[r2SCAN+rVV10] thallium hexachloroosmate (Tl2OsCl6) in I4/mmm: largest spin moment within a sphere = 1.14 μB
[r2SCAN meta-GGA] Zr4BiAs2P in P-6m2: mean Bader basin volume (Zr) = 14.9 Å³, mean Bader basin volume (Bi) = 33.3 Å³, mean Bader basin volume (As) = 25.9 Å³, mean Bader basin volume (P) = 26.0 Å³
[r2SCAN meta-GGA] wolframite-type scandium tantalate: bulk over shear modulus = 2.39, longitudinal sound speed = 6.55 km/s, transverse sound speed = 3.39 km/s, mean sound speed = 3.80 km/s, Debye temperature = 499 K, minimum lattice thermal conductivity = 1.4 W/(m K)
[r2SCAN meta-GGA] Pd8SrBa3 in R3m: permittivity at 633 nm (ε1) = 4.3, permittivity at 633 nm (ε2) = 24